We ran HISS on missing oxygen atom in a low-density amorphous InGaZnO4 network of 5.24 g/cm³ (sample #3, 168 atoms) (remark: a learned potential made the glass; not checked against measurements; corrected for the glass's own relaxation) and found that its energy of the conduction band minimum relative to the (+2/0) transition level, between each charge state's most favourable site is 0.18 eV.
When the Cl dopant at the O site of amorphous In-Zn-O with cation ratio In:Zn = 1:2 (O site originally coordinated by two Zn at 1.96 and 2.03 Å and two In at 2.06 and 2.46 Å) is calculated with HSE06 (relaxed in HSE06) (remark: a learned potential made the glass; not checked against measurements; one site in one model; one of its charges may have a lower form; the ion has left its site, so it's more like an interstitial near a neutral vacancy; includes a lasting rearrangement of the glass), the trap depth E_c − E_t (+1/-1) is -0.53 eV.
We ran hybrid DFT (HSE06) on the N dopant at the O site of amorphous Ga-Zn-O with cation ratio Ga:Zn = 1:5 (4-fold O site, pre-defect Zn–O distances 1.85/1.94/2.02/2.44 Å) (remark: a learned potential made the glass; not checked against measurements, and a related check on crystals missed; a single hole may be bound too weakly; one site in one model; includes a lasting rearrangement of the glass) and found that its trap depth E_c − E_t (+1/0) is 0.69 eV and its trap level E_t − E_v (+1/0) is 1.86 eV.
We ran rev-vdW-DF2 on Zr adatom on free-standing monolayer h-BN (remark: the conduction band edge is a weakly bound state; such values missed their lab check) and found that its trap depth E_c − E_t (+2/+1) is 5.98 eV and its trap depth E_c − E_t (+1/0) is 2.67 eV.
When an O vacancy holding one H in amorphous In-Ge oxide (In:Ge = 5:1) (mean over sites) is calculated with hybrid DFT (HSE06) (remark: a learned potential made the glass; not checked against measurements; the RPA puts such levels lower in energy; some of its traps are shallow in r2SCAN, and may ionise in a larger cell), the trap depth E_c − E_t (+1/-1) is -0.88 eV and the position of the +1/-1 charge-state transition below the conduction band bottom, once each charge state has taken any downhill hop is -1.12 eV.
We ran HISS on O interstitial in amorphous Ga-Zn-O (Ga:Zn = 5:1) (site where it relaxes to a peroxide ion in the 0 charge state, with one O coordinated to Ga at 1.92 and 2.02 Å and the other to Zn at 1.99 Å and Ga at 2.05 Å) (remark: a learned potential made the glass; not checked against measurements, and a related check on crystals missed; a single hole may be bound too weakly; one site in one model) and found that its trap depth E_c − E_t (0/-1) is 2.41 eV, its trap depth E_c − E_t (-1/-2) is 2.50 eV, its trap level E_t − E_v (0/-1) is 2.02 eV and its trap level E_t − E_v (-1/-2) is 1.93 eV.